| Crystal | Symmetry | Case | Theory | Result | measured |
|---|---|---|---|---|---|
| CrFeO3 | R-3 | Ni substituting for Cr, 1 in 8 | PBEsol | unit-cell parameter a 4.940 Å; c lattice constant 13.58 Å; average bond length at the dopant site (6 nearest neighbors) 1.979 Å; relative change in volume per atom -0.320 % | - |
| chalcopyrite AlAgTe2 | - | tin-for-aluminum substitution (Sn_Al), with 25% tin | r²SCAN | unit-cell parameter a 6.426 Å; c lattice constant 12.42 Å; average bond length at the dopant site (4 nearest neighbors) 2.921 Å; relative change in volume per atom 4.338 % | - |
| TaAgO3 | #167 | - | PBE | unit-cell parameter a 5.565 Å; c lattice constant 13.93 Å | - |
| MnMg6LiO8 | #123 | - | PBEsol | unit-cell parameter a 4.196 Å; c lattice constant 8.399 Å | - |
| ordered Sb2S1.5Te1.5 | - | tin-for-antimony substitution (Sn_Sb) (site 2 of 2) in a sheet, on 1 of 8 sublattice sites | PBE | unit-cell parameter a 4.131 Å; b-axis length 7.131 Å; geometric thickness (center to center of the outermost atoms) 7.215 Å; average bond length at the dopant site (6 nearest neighbors) 2.930 Å; relative change in area per atom 0.553 % | - |
| PbFCl-type ZrOS | - | lutetium-for-zirconium substitution (Lu_Zr), on 1 of 8 sublattice sites | r²SCAN | unit-cell parameter a 3.620 Å; c lattice constant 6.381 Å; average bond length at the dopant site (4 nearest neighbors) 2.261 Å; relative change in volume per atom 1.179 % | - |
| LiH2N | C2 | - | PBE | unit-cell parameter a 7.081 Å; b-axis length 10.36 Å; c lattice constant 5.007 Å | - |
| ordered WS1.25Se0.25Te0.5 | #8 | tantalum-for-tungsten substitution (Ta_W) (site 2 of 4), with 25% tantalum | r²SCAN+D3(BJ) | unit-cell parameter a 26.18 Å; b-axis length 3.320 Å; c lattice constant 5.739 Å; average bond length at the dopant site (6 nearest neighbors) 2.479 Å; relative change in volume per atom 1.545 % | - |
| spinel Cr2CdSe4 | - | titanium-for-chromium substitution (Ti_Cr), with 12.5% titanium | r²SCAN | unit-cell parameter a 10.84 Å; average bond length at the dopant site (6 nearest neighbors) 2.607 Å; relative change in volume per atom 0.889 % | - |
| Ga9In2GeAs12 | #156 | widely separated impurity pair | r²SCAN | unit-cell parameter a 8.131 Å; c lattice constant 20.08 Å; closest separation of the Ge atom pair 6.548 Å | - |
| Be | #194 | - | PBEsol | unit-cell parameter a 2.259 Å; c lattice constant 3.548 Å | a = 2.285, c = 3.583 Å (hcp) |
| TaNbN2 | Imm2 | B substituting for N (next to 4 Nb and 2 Ta), 12.5% B | r²SCAN | unit-cell parameter a 2.971 Å; b-axis length 11.51 Å; c lattice constant 5.156 Å; average bond length at the dopant site (6 nearest neighbors) 2.241 Å; relative change in volume per atom 1.857 % | - |